MgAlInTe4 [Ama2, No. 40]
functional: WC
remark: doubtful: it includes the strain energy of another functional's geometry
enthalpy of formation: -0.45 eV per atom